First-principles data

crystal  functional  distance from C to Si (the 4 nearest Si) [Å]  stretching force constant between C and Si (the 4 nearest Si) [eV/Å²]
3C-silicon carbide  r²SCAN  1.89  10.0